Computed values

| compound | system | functional | remark | ΔBE (Ti 2p, same atom, with defect minus without) [eV] |
|---|---|---|---|---|
| Ti3AlC(001)–amorphous HfO2–Ti3AlC(001) junction | Ti atom (bonded to 1 C at 2.15 Å, 2 O at 2.22 to 2.28 Å and 2 Al at 2.93 to 3.14 Å; bonded to the added O; in the electrode's outer plane) at interstitial O (1.2 Å outside the electrode's outer plane) in a stack | r2SCAN ΔSCF | atoms' shifts narrowly missed their lab check; one small model of the interface; includes a wider rearrangement of the stack; the stack's own moments are left out | 0.32 |